- trigonal Bi2In2Se5 (P-3m1, No. 164): r²SCAN+rVV10 shear modulus G 17 GPa, elastic modulus (E) 43 GPa
- orthorhombic BaIBr (barium bromoiodide) (Pnma, No. 62): r²SCAN+rVV10 shear modulus G 14 GPa, elastic modulus (E) 37 GPa